We ran r2SCAN on LiGaGe (P63mc) and found that its density is 4.85 g/cm³, its energy above competing phases is 9 meV/atom, its cohesive energy is 3.08 eV/atom and its states at Fermi level is 0.01 per eV per atom. In the lab, it shows a density of 4.84 g/cm³ (hexagonal, from lattice constants).
When NiAs-type nickel bismuthide is calculated with r2SCAN, the density is 11.56 g/cm³, the cohesive energy is 3.44 eV/atom and the states at Fermi level is 0.63 per eV per atom.
We ran r2SCAN+U on Li3V(PO4)2 (C2/m) and found that its density is 3.22 g/cm³ and its energy above competing phases is 18 meV/atom.
We ran r2SCAN on CaPd2P2 (I4/mmm) and found that its density is 6.28 g/cm³, its energy above competing phases is -3 meV/atom, its cohesive energy is 4.34 eV/atom and its states at Fermi level is 0.35 per eV per atom.
When PbGe(BO3)2 (R-3) is calculated with r2SCAN, the density is 5.98 g/cm³, the energy above competing phases is 26 meV/atom and the cohesive energy is 5.73 eV/atom.
When LaCoN3 (P4bm) (no spin) is calculated with r2SCAN, the density is 6.65 g/cm³, the cohesive energy is 5.06 eV/atom and the states at Fermi level is 0.38 per eV per atom.
When SrYScO4 (Pnma) is calculated with r2SCAN+rVV10, the density is 5.09 g/cm³, the energy above competing phases is 9 meV/atom and the cohesive energy is 6.82 eV/atom.
When TiCr3Al2C2 (P3m1) is calculated with r2SCAN, the density is 4.93 g/cm³, the energy above competing phases is 99 meV/atom, the cohesive energy is 4.97 eV/atom and the states at Fermi level is 0.37 per eV per atom.
When rocksalt scandium(III) nitride is calculated with r2SCAN, the density is 4.30 g/cm³ and the cohesive energy is 6.58 eV/atom. In experiments on ScN (Fm-3m), the density is 4.21 g/cm³ (B1) and the cohesive energy is 6.7 eV per atom (rock-salt).
We ran r2SCAN on UMn (Fd-3m) and found that its density is 14.54 g/cm³, its energy above competing phases is -112 meV/atom, its cohesive energy is 4.46 eV/atom and its states at Fermi level is 0.63 per eV per atom.
When NaZn4As3 (R-3m) is calculated with r2SCAN+rVV10, the density is 5.32 g/cm³, the energy above competing phases is -15 meV/atom and the cohesive energy is 2.47 eV/atom.
When dihafnium sulfide (Pnnm) is calculated with r2SCAN, the density is 12.01 g/cm³, the energy above competing phases is 95 meV/atom, the cohesive energy is 6.30 eV/atom and the states at Fermi level is 0.48 per eV per atom. When Hf2S (P63/mmc) is measured, the density is 11 g/cm³ (x-ray).